Simulation summary

| crystal | symmetry | case | method | hole mass (harmonic mean over directions) [m_e] | energy relative to the unstrained cell [meV/atom] | mean in-plane stress, positive in tension [GPa] |
|---|---|---|---|---|---|---|
| GaAl2P3 | No. 156 | biaxial ε_∥ = -2.4%, (0001) plane | LDA | 0.295 | 14.71 | -5.078 |